{"compound": "MgZnNiTi3O9", "space_group": "P3", "system": "at 600 K", "method": "r2SCAN+U", "cubic-to-harmonic force ratio in percent at classical thermal displacements": 21, "4ph percentage of the scattering rate of heat-carrying modes": 13, "percent of lattice heat conduction due to interband phonon tunneling": 34}
{"compound": "monoclinic Sr5SeS4", "space_group": "C2/m", "method": "HSE", "high-frequency dielectric constant ε_∞": 4.29, "refractive index": 2.07, "birefringence Δn": 0.002, "below-gap reflectance": 0.122, "α_el [Å³ per formula unit]": 34.8}
{"compound": "tetragonal AgHg2BSe4", "space_group": "I-4", "system": "conduction electrons", "method": "HSE06+SOC", "peak thermoelectric power factor per relaxation time at 300 K [×10¹⁰ W/(m K² s)]": 1.1, "peak thermoelectric power factor per relaxation time at 600 K [×10¹⁰ W/(m K² s)]": 3.0, "peak thermoelectric power factor per relaxation time at 900 K [×10¹⁰ W/(m K² s)]": 8.3}
{"compound": "trigonal BaGeV2O8", "space_group": "P-3", "system": "temp. 600 K", "method": "r²SCAN", "frequency below which phonons contribute 50% of κ_L in 100 nm grains [cm-1]": 106, "frequency below which phonons contribute 90% of κ_L in 100 nm grains [cm-1]": 412}
{"compound": "rhombohedral Mg3RuO6", "space_group": "R-3", "system": "temp. 300 K", "method": "r²SCAN", "frequency ω at which the normalized cumulative κ_L reaches 50% [cm-1]": 75, "frequency ω at which the normalized cumulative κ_L reaches 90% [cm-1]": 242}
{"compound": "monoclinic ordered Zr0.5Ti0.5O2", "space_group": "P2/c", "system": "oxygen 1s core state", "method": "HSE", "E_B referred to the valence-band maximum (VBM) [eV]": 526.28}
{"compound": "tetragonal Sr2YTaO6", "space_group": "I4/m", "system": "mobile holes (h⁺)", "method": "r2SCAN+SOC", "peak thermoelectric power factor per relaxation time at 300 K [×10¹⁰ W/(m K² s)]": 42, "peak thermoelectric power factor per relaxation time at 600 K [×10¹⁰ W/(m K² s)]": 51, "peak thermoelectric power factor per relaxation time at 900 K [×10¹⁰ W/(m K² s)]": 57}
{"compound": "cubic Sr2AuAs", "space_group": "Fm-3m", "method": "r2SCAN+rVV10", "average second-order on-site IFC of Sr atoms [N/m]": 63, "average second-order on-site IFC of Au atoms [N/m]": 30, "average second-order on-site IFC of As atoms [N/m]": 61}
{"compound": "tetragonal PdGa5", "space_group": "I4/mcm", "method": "r²SCAN", "phonon contribution to the Helmholtz free energy (T = 50 K) [meV per atom]": 22, "phonon contribution to the Helmholtz free energy (T = 100 K) [meV per atom]": 16, "phonon contribution to the Helmholtz free energy (T = 200 K) [meV per atom]": -10, "phonon contribution to the Helmholtz free energy (T = 298 K) [meV per atom]": -47, "phonon contribution to the Helmholtz free energy (T = 600 K) [meV per atom]": -204, "phonon contribution to the Helmholtz free energy (T = 1000 K) [meV per atom]": -473}
{"compound": "marcasite-type FeSe2", "method": "r²SCAN", "electron Fröhlich coupling constant": 0.289, "binding energy of the electron polaron [meV]": 12, "conduction-band polaron mass [m_0]": 1.9, "hole Fröhlich coupling constant": 0.191, "binding energy E_pol of a hole polaron [meV]": 7.6, "hole polaron effective mass [m_0]": 0.75}
{"compound": "hexagonal LaInO3", "space_group": "P6_3cm", "method": "r²SCAN", "electron Fröhlich coupling constant": 1.67, "binding energy of the electron polaron [meV]": 104, "conduction-band polaron mass [m_0]": 0.58, "average LO phonon energy [meV]": 61}
{"compound": "rhombohedral K2Nd2IrO7", "space_group": "R-3c", "method": "r²SCAN", "root-mean-square displacement of K along one axis at 0 K [angstrom]": 0.058, "root-mean-square displacement of Nd along one axis at 0 K [angstrom]": 0.033, "root-mean-square displacement of Ir along one axis at 0 K [angstrom]": 0.028, "root-mean-square displacement of O along one axis at 0 K [angstrom]": 0.061}
{"compound": "cubic Ni2Sc2O7", "space_group": "Fd-3m", "system": "temp. 600 K", "method": "r2SCAN+U", "κ_L [W/m-K]": 5.6, "k_L (no isotope scattering) [W/m-K]": 5.6, "κ_L at 100 nm grain size [W/m-K]": 4.1, "thermal diffusivity α (lattice only) [mm²/s]": 1.4, "ρc_v [MJ/(m³ K)]": 3.91, "heat-capacity-weighted mean anharmonic linewidth relative to frequency (%)": 4.6}
{"compound": "Ca4Bi2Te", "space_group": "I-42d", "system": "holes", "method": "HSE06+SOC", "peak thermoelectric power factor per relaxation time at 300 K [×10¹⁰ W/(m K² s)]": 2.9, "peak thermoelectric power factor per relaxation time at 600 K [×10¹⁰ W/(m K² s)]": 9.1, "peak thermoelectric power factor per relaxation time at 900 K [×10¹⁰ W/(m K² s)]": 16}
{"compound": "triclinic Mn2VS4", "space_group": "P-1", "method": "r²SCAN", "u_rms(S) along a at 298 K [angstrom]": 0.090, "b-axis RMS displacement of S at 298 K [angstrom]": 0.083, "rms thermal displacement of S atoms parallel to c at 298 K [angstrom]": 0.086}
{"compound": "monoclinic InSiTe3", "space_group": "C2/m", "method": "HSE", "high-frequency dielectric constant ε_∞": 9.66, "refractive index": 3.11, "birefringence Δn": 0.704, "below-gap reflectance": 0.263, "α_el [Å³ per formula unit]": 28.1}